Calculated properties

NH<sub>3</sub> on EtCp-precovered Mo(110) (2.3 EtCp/nm²), simulation cell of 1.75 nm² in the surface plane; rev-vdW-DF2 (remark: this method missed its lab check on clean surfaces; the clean surface's cell may differ in width); adsorption energy relative to that on the clean surface (positive = destabilized): 0.60 eV